r2SCAN + T-matrix and Boltzmann transport run on 4H-carborundum (P6_3mc), Al_Si defect, 4H phase, 1×10²⁰ cm⁻³ defects on Si h sites, charge state -1, without free-carrier scattering, orientationally averaged (remark: this method missed its lab check on dopants that give free carriers) finished: lattice thermal conductivity at room temperature with defect scattering from the mass difference only = 428 W/(m·K)